DFT results

HF adsorbed on Mo(321) precovered with 10.8 F per nm², 1.11 nm² cell
functional: rev-vdW-DF2
F-H bond length within the adsorbate: 0.94 Å